DFT results

r2SCAN predicts that Bi2(SO4)3 in C2/c has an effective mass of electrons at an angle of 2° to the normal of the ab plane of 1.7 m_0, a m$_{e}$* along b of 2.3 m_0 and an electron effective mass at 2° from the a axis of 5.3 m_0.
r²SCAN+U predicts that the sodium uranium oxide NaU$_{3}$O$_{8}$ in #189 has an electron effective mass in the ab plane of 3.2 m_0.
r2SCAN gives the sodium silver cadmium chloride Na$_{2}$Ag$_{2}$CdCl$_{6}$ in #12 an electron mass 6° off the [101] direction of 0.39 m_0, a m$_{e}$* along b of 0.41 m_0 and an electron mass 4° off the [10−1] direction of 0.44 m_0.
r²SCAN+rVV10 predicts that the cesium lithium neptunium selenide Cs$_{2}$Li$_{2}$NpSe$_{4}$ in #12 has a m$_{e}$* along b of 2.7 m_0 and a m$_{e}$* (⊥ bc) of 34 m_0.